DFT results

We ran PBEsol ΔSCF on r2SCAN+rVV10 geometries on a surface Al atom (bonded to 3 O, and to F of the adsorbate; 0.2 Å above the adsorbate-free surface's top heavy atom) beside intact adsorbed SF6 on bare, unpassivated (0001) surface of the α polymorph of Al2O3 (coverage 0.73 per nm²) (remark: its lab check passed, but had no case like this) and found that its Al 2p3/2 CLS relative to the substrate component is 0.44 eV.